Simulation summary

DFT (r2SCAN) gives rhombohedral Ca$_6$ZnHf(BO$_3$)$_6$ (space group R$\bar{3}$) (spin-unpolarized) an atomic volume of 11.1 Å^3/atom.
r2SCAN+rVV10 gives tetragonal lead bromofluoride (space group P4/nmm) a theoretical density of 7.74 g/cc, an E$_{compound}$ − E$_{competing}$ phases of -44 meV/atom and a cohesive energy of the solid of 3.71 eV atom⁻¹.
DFT (r2SCAN) gives tetragonal KPd$_6$Se$_2$ (space group P4/mmm) a theoretical density of 8.10 g/cc, an E$_{compound}$ − E$_{competing}$ phases of 41 meV/atom, a cohesive energy of the solid of 3.75 eV atom⁻¹ and a DOS at E$_F$ of 0.89 per eV per atom.
DFT (r2SCAN) gives NiAl3 (space group Pnma) a r2SCAN-calculated hydrogen adsorption energy ΔE_H of -0.29 eV.
hybrid DFT (HSE06) gives rhombohedral Ti$_4$CuN$_2$ (space group R$\bar{3}$m) a calculated band gap E$_g$ of 0.00 eV.
DFT (r2SCAN) gives orthorhombic In$_4$As$_3$P (space group Pmm2) a theoretical density of 5.34 g/cc, an E$_{compound}$ − E$_{competing}$ phases of 3 meV/atom and a cohesive energy of the solid of 3.08 eV atom⁻¹.
r2SCAN+U predicts that rhombohedral MgGe(BO$_3$)$_2$ (space group R$\bar{3}$) has a compression modulus of 168 GPa.
vdW-DF3-opt2 predicts that rhombohedral SmGeO (space group R$\bar{3}$m) has an atomic volume of 18.5 Å^3/atom.
hybrid DFT (HSE06) gives tetragonal Pb$_2$OF$_2$ (space group P4$_2$/nmc) a calculated band gap E$_g$ of 3.75 eV.
DFT (r2SCAN) predicts that a (0001)-oriented surface of hexagonal TaNi$_6$Al (space group P6$_3$/mmc) (spin-unpolarized) has a γ$_{surf}$ of 2.44 J m⁻².
DFT (r2SCAN) gives orthorhombic Zn$_3$CrN$_4$ (space group Pmn2$_1$) a compression modulus of 169 GPa.
DFT (r2SCAN) predicts that monoclinic VSiO$_3$ (space group C2/c) has a magnetic moment of 0.00 μB per atom.